Task: estimate the r2SCAN on PBEsol geometries result for Ga on Nb's site at the 1/2⟨111⟩ 71° mixed dislocation in Nb (Im-3m) (Burgers vector 1/2⟨111⟩, line along ⟨111⟩, glide plane (110), one defect per 8.5 Å of line) (remark: this method missed its lab check in other metals).
Answer: defect–dislocation interaction energy, with attraction counted as positive 0.44 eV